formula, space group, method, result
Bi4HfNi4Zr2, "I-42m, tetragonal", r2SCAN meta-GGA, quadrupole coupling size (Zr) 3.50 MHz; highest NQR line (Zr) 1.05 MHz; field gradient Vzz (Ni) -3.12 ×10²¹ V/m²; field gradient's asymmetry (Ni) 0.17; quadrupole coupling size (Ni) 12.2 MHz; highest NQR line (Ni) 6.15 MHz
K8O8Rh3, "C2/m, monoclinic", r2SCAN meta-GGA, "electrons per atom (filled shells, K 3p) 6.0; band centre from the Fermi level (filled shells, K 3p) -13.81 eV; electrons per atom (filled shells, Rh 4d) 7.4; band centre from the Fermi level (filled shells, Rh 4d) -2.81 eV; electrons per atom (filled shells, O 2p) 5.0; band centre from the Fermi level (filled shells, O 2p) -3.59 eV"
Sc2Rh6C, Fm-3m, r2SCAN meta-GGA, reflectance (450 nm) 54 %; reflectance (550 nm) 53 %; reflectance (633 nm) 50 %; reflectance (650 nm) 50 %
H2I3O9Rb, "P1, triclinic", r2SCAN meta-GGA, nearest neighbours (H–O) 1.00 Å; nearest neighbours (I–O) 1.79 Å; nearest neighbours (Rb–O) 2.88 Å